amorphous oxide of In and Zn in the atomic ratio 2:1, hydroxyl's O at interstitial H (charge +1) by r²SCAN with half a core hole (remark: such values missed their lab check; a learned potential made the glass; some sites aren't minima in HSE06; some sites include a lasting rearrangement of the glass) → scatter (1σ) of the centroid of the O K-edge absorption (over 32 sites) 0.21 eV, centroid of the O K-edge absorption (over 528 to 548 eV, with 1 eV broadening, calibrated to ZnO's measured peak, mean over the 5 sites where it's bonded to 2 In) 539.92 eV, centroid of the O K-edge absorption (over 528 to 548 eV, with 1 eV broadening, calibrated to ZnO's measured peak, mean over the 10 sites where it's bonded to 2 In and 1 Zn) 539.95 eV, centroid of the O K-edge absorption (over 528 to 548 eV, with 1 eV broadening, calibrated to ZnO's measured peak, mean over the 10 sites where it's bonded to 3 In) 539.84 eV, centroid of the O K-edge absorption (over 528 to 548 eV, with 1 eV broadening, calibrated to ZnO's measured peak, mean over the 3 sites where it's bonded to 1 In and 1 Zn) 539.75 eV, centroid of the O K-edge absorption (over 528 to 548 eV, with 1 eV broadening, calibrated to ZnO's measured peak, mean over the 4 sites where it's bonded to 1 In and 2 Zn) 539.83 eV